First-principles data

Np2VCl8 (space group C2/m, No. 12)
functional: r2SCAN+U+rVV10
depth of the monolayer valence band maximum below the vacuum level: 5.80 eV
electron affinity (EA) of a single layer: 4.04 eV
single-layer total magnetization: 5 μB per formula unit
layer thickness between outermost atomic planes: 4.14 Å
repeat distance per layer in the bulk: 6.07 Å
closest atomic contact between neighboring layers: 3.53 Å

B2 VFe, (111) surface, terminated by Fe over V
functional: DFT-r2SCAN
work function Φ: 4.02 eV

alpha-Zr(SO4)2, (100) surface, terminated by O (out of 3 O) over O, O, half a layer of S, 2 O (out of 3 O) and S
functional: DFT-r2SCAN
E_surf: 0.64 J/m²

CaMg3SiN4 (space group I4_1/a, No. 88), neutral vacant N site, 16f (0.09, 0.42, 0.18), under nitrogen-rich growth conditions
functional: DFT-r2SCAN
formation energy without structural relaxation: 4.82 eV
net moment change: 1 Bohr magnetons